[r2SCAN] In2O3:Si (Ia-3, 6.25% of In sites, [Si] = 1.9×10²¹ cm⁻³), ordered array of neutral impurities, 6 nearest-neighbor O, pure host's r2SCAN lattice, local symmetry -3, spin-orbit coupling neglected (remark: not checked against measurements; another form is close in energy, and other methods may prefer it): free-electron count per dopant = 1
[r2SCAN] F-43m SiGe with [Bi_Ge] = 1.5×10²¹ cm⁻³ (6.25% of Ge sites), long-range-ordered alloy, regularly spaced neutral dopants, constrained to the pristine r2SCAN cell, no SO coupling (remark: not checked against measurements): free-electron count per dopant = 1
[HSE06 on r2SCAN geometries] InAs:Si (F-43m, N_Si = 6.6×10²⁰ cm⁻³, 3.7% of In sites), periodically arranged neutral impurities, cell dimensions from r2SCAN+rVV10 for the undoped crystal, no spin-orbit interaction (remark: not checked against measurements): free-electron count per dopant = 1, calculated band gap E_g of the undoped host = 0.394 eV
[HSE06 on r2SCAN geometries] F-43m InAs with [S_As] = 1.1×10²¹ cm⁻³ (6.25% of As sites), periodically arranged neutral impurities, cell dimensions from r2SCAN+rVV10 for the undoped crystal, no spin-orbit interaction (remark: not checked against measurements): free-electron count per dopant = 1, calculated band gap E_g of the undoped host = 0.377 eV
[LAK on r2SCAN geometries] β-Ga2O3 (C2/m) with Sn on 8.33% of the Ga sites (3.2×10²¹ cm⁻³), periodic array of neutral dopants, site beside 6 O, at the undoped r2SCAN lattice, site symmetry m, no spin-orbit coupling (remark: not checked against measurements): free-electron count per dopant = 1
[LAK on r2SCAN geometries] 3C-SiC (F-43m) with Te on 0.926% of the Si sites (4.5×10²⁰ cm⁻³), periodic array of neutral dopants, at the undoped r2SCAN lattice, no spin-orbit coupling (remark: not checked against measurements): free-electron count per dopant = 2
[HSE06 on r2SCAN geometries] In2O3 in the Ia-3 structure with 3.12% substitution of In by Ti (9.5×10²⁰ cm⁻³), ordered array of neutral impurities, 6 nearest-neighbor O, pure host's r2SCAN lattice, local symmetry 2, spin-orbit coupling neglected (remark: not checked against measurements; another form is close in energy, and other methods may prefer it): free-electron count per dopant = 1
[r2SCAN] hexagonal SiC (4H, P6₃mc) with 1.3×10²¹ Sb atoms/cm³ occupying 2.78% of the C positions, periodically repeated neutral dopants, h site coordinated by 4 Si, r2SCAN lattice constants of the pristine host, site symmetry 3m, no SOC (remark: not checked against measurements; another form is close in energy, and other methods may prefer it): free-electron count per dopant = 1
[LAK on r2SCAN geometries] 4H-SiC (P63mc) with P on 1.56% of the C sites (7.6×10²⁰ cm⁻³), periodic array of neutral dopants, site beside 4 Si (hexagonal), at the undoped r2SCAN lattice, site symmetry 3m, no spin-orbit coupling (remark: not checked against measurements; another form is close in energy, and other methods may prefer it): free-electron count per dopant = 1
[r2SCAN] Br-doped ZnO (P63mc, 6.25% of O sites substituted, 2.6×10²¹ cm⁻³), without spin-orbit coupling, periodic arrangement of neutral dopant atoms, undoped bulk r2SCAN cell dimensions (remark: not checked against measurements): free-electron count per dopant = 1
[HSE06 on r2SCAN geometries] crystalline germanium (Fd-3m) with 6.8×10²⁰ cm⁻³ of bismuth impurities occupying 1.56% of the lattice sites, neutral dopants arranged periodically, fixed undoped r2SCAN cell, without spin-orbit interaction, E_c evaluated at L (remark: not checked against measurements): free-electron count per dopant = 1
[r2SCAN] GaAs (F-43m) with Te on 3.7% of the As sites (8.1×10²⁰ cm⁻³), periodic array of neutral dopants, at the undoped r2SCAN lattice, no spin-orbit coupling (remark: not checked against measurements): free-electron count per dopant = 1
[r2SCAN] Si3Ge:Sb (P-4m2, [Sb] = 3.8×10²⁰ cm⁻³, 3.12% of Ge sites), long-range-ordered alloy, regularly spaced neutral dopants, constrained to the pristine r2SCAN cell, no SO coupling (remark: not checked against measurements): free-electron count per dopant = 1
[HSE06 on r2SCAN geometries] 3C-SiC (F-43m) with Te on 3.12% of the Si sites (1.5×10²¹ cm⁻³), periodic array of neutral dopants, at the undoped r2SCAN lattice, site symmetry -43m, no spin-orbit coupling (remark: not checked against measurements; another form is close in energy, and other methods may prefer it): free-electron count per dopant = 2
[LAK on r2SCAN geometries] InAs:Sn (F-43m, N_Sn = 2.8×10²⁰ cm⁻³, 1.56% of In sites), periodically arranged neutral impurities, cell dimensions from r2SCAN+rVV10 for the undoped crystal, no spin-orbit interaction (remark: not checked against measurements): free-electron count per dopant = 1
[HSE06 on r2SCAN geometries] SnO2:P (P42/mnm, 6.25% of the Sn sublattice, [P] = 1.7×10²¹ cm⁻³), without spin-orbit coupling, periodic arrangement of neutral dopant atoms, undoped bulk r2SCAN cell dimensions (remark: not checked against measurements): free-electron count per dopant = 1, calculated band gap E_g of the undoped host = 2.827 eV